First-principles data

Within optB88-vdW//rev-vdW-DF2, bond cleavage in CH3OH* yielding CH3O* and H* on the (0001) facet of Ru after preadsorption of 1.3 C5H4Et per nm² (1.59 nm² cell) (remark: the same calculation in rev-vdW-DF2 missed its lab check on clean surfaces' barriers; any barrier to entering the layer is left out) is found to have an energy of the transition state relative to the gas-phase reactant of -0.11 eV.